## CsRbGeBrCl₃ in Imm2, orthorhombic
HISS results
remark: doubtful: the cell and its end members may not have kept one structure
ΔE_mix vs. I4mm CsRbGeBr₄ and I4mm CsRbGeCl₄: 12.93 meV/atom

## CsRbGeBr2Cl2 in I4mm
PET-MAD-S 1.6 (machine-learned potential) results
remark: doubtful: the cell and its end members may not have kept one structure
ΔE_mix vs. I4mm CsRbGeBr₄ and I4mm CsRbGeCl₄: 21.30 meV/atom

## CsRbGeBr₃Cl in I4mm, tetragonal
HISS results
remark: doubtful: the cell and its end members may not have kept one structure
ΔE_mix vs. I4mm CsRbGeBr₄ and I4mm CsRbGeCl₄: 13.65 meV/atom